Calculated properties

r2SCAN-D4//ωB97X-D3(BJ) predicts that the gas-phase dissociation OsO3 → OsO2 + O (remark: not checked against measurements) has a bond dissociation energy at 0 K of 6.38 eV.

ωB97M-V//ωB97X-D3(BJ) gives the gas-phase dissociation TiF4(py) → TiF4 + pyridine (py: pyridine) (remark: not checked against measurements) a bond dissociation energy at 0 K of 0.84 eV.